Simulation summary

Formula & Symmetry & Case & Theory & Remark & Result \\
\hline
amorphous indium gallium zinc oxide with an atomic ratio of In:Ga:Zn = 1:1:2 & - & Zn atom (bonded to 4 O at 1.89 to 2.00 Å), defect-free, melt-quenched sample 3 & LAK on r2SCAN geometries & such values missed their lab check; a learned potential made the glass; the sign means little, as η is near 1 & nuclear quadrupole coupling constant C_Q of ⁶⁷Zn 15.1 MHz \\
gas-phase Cl⁻ elimination from GaCl(NH$_3$)⁻ (a complex of weakly interacting fragments) to form Ga(NH$_3$) & - & - & ωB97M-V//ωB97X-D3(BJ) & not checked against measurements; the ion is at best metastable; a dipole-bound anion wouldn't show in this basis & dissociation energy D_0 1.21 eV \\
substitutional Bi_Ba at the 180° domain boundary on (100) in tetragonal BaTiO$_3$ & - & coherently strained on SrTiO$_3$, defect in the +1 charge state at (0, 0, 0) of the non-polar reference cell, areal defect density on the wall 1/65 Å⁻² & r2SCAN+rVV10 & - & shortest bond distance around Bi at the energetically preferred domain-wall site 2.28 Å; QTAIM (Bader) net charge of Bi at its lowest-energy position at the domain wall 1.96 e; minimum Bi bond length in the lower-energy domain 2.28 Å; Bader partial charge of the bismuth atom in its preferred domain 1.96 e \\
loss of iodine to the surface, cyclo[CH(SiI)CHCHCHCH]* → cyclo[CH(Si)CHCHCHCH]* + I*, on Ru/Si-terminated CsCl-type RuSi(110) & - & - & rev-vdW-DF2 & this method missed its lab check; close to its periodic image, so may depend on the cell's size; the barrier may be far too high, as the path may not begin at the reactant's lowest pose; DFT didn't follow the whole path & activation energy from the adsorbed reactant 0.37 eV \\
bare (0001) surface of α-Al$_2$O$_3$ & - & surface Al atom (bonded to 3 O, and to F of the adsorbate; 0.2 Å above the adsorbate-free surface's top heavy atom) beside intact adsorbed CHF3, adsorbed at an areal density of 0.73/nm² & PBEsol ΔSCF on r2SCAN+rVV10 geometries & its lab check passed, but had no case like this & ΔBE(Al 2p3/2) vs. the substrate peak 0.44 eV \\
gaseous CMe4⁺ & - & doublet, cation of: neopentane & ωB97X-D3(BJ) & - & lowest net charge of one CH$_3$ group from Hirshfeld population analysis 0.17 e; highest sum of Hirshfeld atomic charges within one CH$_3$ group 0.36 e; Hirshfeld charge on the C atom not bonded to H 0.12 e; minimum Hirshfeld spin population on a single CH$_3$ group 0.09; highest CH$_3$ group spin population (Hirshfeld) 0.53; Hirshfeld-integrated spin density on the C atom without attached H 0.21 \\
non-crystalline In$_2$O$_3$ & - & In atom (bonded to 5 O; 3.64 Å from the defect) at an O vacancy (charge +2; the missing O was bonded to 3 In; nearest metals In at 2.2 Å, In at 2.4 Å, In at 2.6 Å, In at 3.2 Å and In at 3.6 Å) & r²SCAN & not checked against measurements; a learned potential made the glass; without the cell's charged background, about 0.2 eV higher per unit of positive charge; with the core hole its sign may differ & ΔE$_B$(In 1s, initial state) with respect to the pristine-film In average -0.05 eV; initial-state In 1s core-level shift (CLS) from the same atom's binding energy in the pristine structure -0.12 eV \\
electron-impact dissociative attachment of RuH$_2$(PF$_3$)$_4$ gas forming RuH(PF$_3$)$_4$ and H⁻ & - & - & ωB97M-V//ωB97X-D3(BJ) & not checked against measurements & thermochemical threshold at 0 K 2.50 eV \\
glassy ZrO$_2$ & - & one H2 molecule, at one cell's limiting aperture, a ring window of 4 Zr and 4 O atoms, centered 0.64 Å from the closest atom of the undeformed glass, nearest contact H–O 1.90 Å & rev-vdW-DF2 on r2SCAN+rVV10 geometries & not checked against measurements; a learned potential made the glass; bonds of the glass change; for the intact gas, which may also react with the glass & percolation barrier for permeation through the glass, measured from the free gas 1.80 eV; migration energy E$_m$ (deepest site to the peak of the lowest-barrier path across the glass) 1.49 eV \\
gaseous SiMe3Et & - & name: ethyltrimethylsilane & ωB97M-V//ωB97X-D3(BJ) & - & C 2p character of the vertically ionized orbital 64 %; H 1s character of the vertically ionized orbital 16 %; Si 3p character of the vertically ionized orbital 15 %; rms radius of the orbital vacated by ionization without geometry relaxation 1.9 Å \\
low-density amorphous InGaZnO$_4$ (4.75 g/cm³) & - & Zn atom (bonded to 4 O at 1.91 to 2.01 Å), defect-free, melt-quenched sample 7 & LAK on r2SCAN geometries & such values missed their lab check; a learned potential made the glass & nuclear quadrupole coupling constant C_Q of ⁶⁷Zn 16.0 MHz \\
wurtzite Al$_{0.83}$Sc$_{0.17}$N doped with 8.33% In on the cation sites & - & 0 GPa, one Al$_{36}$Sc$_8$In$_4$N$_{48}$ quasirandom supercell, spatially uniform +P to −P switching through P6_3/mmc & r2SCAN+rVV10 & this method missed its lab check; real films switch at far lower fields & ideal coercive field from the steepest point of the switching energy profile, forward 23.8 MV/cm; theoretical intrinsic coercivity from the steepest slope of the polarization-reversal path, backward 24.0 MV/cm \\
substitutional O$_2$ on the Se site in freestanding single-layer 1T-PtSe$_2$ & - & - & r2SCAN+rVV10 & - & lowest-energy charge state for a mid-gap Fermi level 0.00 e \\
gaseous Rh(NH2) & - & name: amidorhodium & binary-encounter-Bethe (BEB) theory on Hartree-Fock orbitals with an ωB97M-V threshold & not checked against measurements; Hartree-Fock's electronic state may differ from DFT's & total ionisation cross section σ$_{ion}$ for 50 eV electrons 8.85 Å²; total ionisation cross section σ$_{ion}$ for 70 eV electrons 9.25 Å²; total ionisation cross section σ$_{ion}$ for 100 eV electrons 9.05 Å²; total ionisation cross section σ$_{ion}$ for 200 eV electrons 7.37 Å²; total ionisation cross section σ$_{ion}$ for 500 eV electrons 4.45 Å²; total ionisation cross section σ$_{ion}$ for 1000 eV electrons 2.73 Å² \\
gas-phase dissociative electron attachment e⁻ + GeEt → Ge + C2H5⁻ & - & - & B2GP-PLYP-D3(BJ)//ωB97X-D3(BJ) & not checked against measurements; an atom's spin-orbit lowering may be too small & thermochemical threshold at 0 K 2.76 eV \\
amorphous Ga-Zn-O with Ga:Zn = 2:1 & - & O atom (bonded to 2 Ga and 1 Zn; 3.13 Å from the defect) at an O vacancy holding one H (charge +1; as H on metal; the missing O was bonded to 2 Ga and 1 Zn; nearest metals Ga at 1.8 Å, Zn at 2.2 Å, Ga at 2.8 Å, Ga at 3.1 Å and Ga at 3.3 Å) & HSE06 on r2SCAN geometries & such values missed their lab check; a learned potential made the glass & ¹⁷O QCC (C_Q) 4.77 MHz \\
3C-SiC & F-43m & F on C's site, charge +3, no free-carrier scattering, 1e20 defects/cm³ & r2SCAN + T-matrix and Boltzmann transport & this method missed its lab check on dopants that give free carriers; the defect's scattering is probably a little low; rough, as a distortion around the defect is nearly unstable & average phonon-defect scattering rate at 2 THz due to force-constant changes only 1.1 ns⁻¹; average phonon-defect scattering rate at 3 THz due to force-constant changes only 12 ns⁻¹; average phonon-defect scattering rate at 4 THz due to force-constant changes only 310 ns⁻¹; average phonon-defect scattering rate at 6 THz due to force-constant changes only 97 ns⁻¹; average phonon-defect scattering rate at 8 THz due to force-constant changes only 63 ns⁻¹; average phonon-defect scattering rate at 12 THz due to force-constant changes only 73 ns⁻¹ \\
gas-phase ligand exchange Ti(N(CH3)2)3Cp + BH3 → TiH(N(CH3)2)2Cp + BH2N(CH3)2 & - & - & ωB97X-D3(BJ) & - & entropy of reaction at 298 K and 1 bar 12.8 J/(mol K); ΔZPVE from reactants to products 10.1 kJ/mol \\
NH$_2$- and H-passivated Si(100)-(2×1) with one of each on every dimer and the NH$_2$ groups lined up on a single side of the row & - & reaction C4H9S* → C4H8 + SH* at a full inhibitor layer of butanethiol (bound by BuSH + NH2* → C4H9S* + NH3; 3.4 per nm²), supercell area of 1.18 nm² & transition-state theory on rev-vdW-DF2//r2SCAN+rVV10 & r2SCAN+rVV10 missed its lab check on layers' densities and losses & log10 of the net rate per site in s⁻¹ at 150 °C, for this reaction in the absence of competing ones -11.8; log10 of the net rate per site in s⁻¹ at 250 °C, for this reaction in the absence of competing ones -6.7; log10 of the net rate per site in s⁻¹ at 350 °C, for this reaction in the absence of competing ones -3.3; log10 of the net rate per site in s⁻¹ at 450 °C, for this reaction in the absence of competing ones -0.8 \\
gas-phase reaction As(NHMe)3 → AsH(NHMe)2 + HN=CH2 & - & - & PBE0-D3(BJ) & not checked against measurements & reaction enthalpy at 298 K 124.0 kJ/mol; reaction entropy at 298 K and 1 bar 166 J/(mol K) \\
Ti in place of one Ru atom 0.7 Å below the Ru(10-10) surface & - & - & BEEF-vdW on rescaled rev-vdW-DF2 geometries & the same calculation in rev-vdW-DF2 missed its lab check on pure metals & formation energy of substitutional Ti on the Ru site (referenced to the elemental solids) -1.52 eV; E$_{seg}$ (vs. equivalent site 4.6 Å deep, negative when this site is preferred) -0.43 eV \\
gas-phase reaction CH3C(CH2)NC(CH3)NC(CH3)CH3 → CH3C(CH2)NCNC(CH3)CH3 + CH3 & - & - & ωB97M-V//PBE0-D3(BJ) & not checked against measurements & reaction enthalpy at 298 K 351.5 kJ/mol \\
wurtzite AlN doped with 16.7% In on the cation sites & - & 0 GPa, one Al$_{40}$In$_8$N$_{48}$ quasirandom supercell, spatially uniform +P to −P switching through P6_3/mmc & HSE06 on r2SCAN+rVV10 geometries & not checked against measurements & barrier height for polarization switching 312.6 meV per formula unit \\
pristine (101) facet of anatase TiO$_2$ & - & ligand transfer O* + SOCl2 → O-SOCl* + Cl*, which hands Cl to a top Ti atom (originally bonded to 5 O), cell area 1.55 nm² & transition-state theory on r2SCAN+rVV10 & not checked against measurements & common logarithm of the reaction frequency per free site in s⁻¹ at 150 °C, gas supplied at 1 Torr 4.2; common logarithm of the reaction frequency per free site in s⁻¹ at 250 °C, gas supplied at 1 Torr 3.5; common logarithm of the reaction frequency per free site in s⁻¹ at 350 °C, gas supplied at 1 Torr 3.1; common logarithm of the elementary-step rate constant in s⁻¹ at 150 °C, referenced to the adsorbed state 7.2; common logarithm of the elementary-step rate constant in s⁻¹ at 250 °C, referenced to the adsorbed state 8.2; common logarithm of the elementary-step rate constant in s⁻¹ at 350 °C, referenced to the adsorbed state 8.8 \\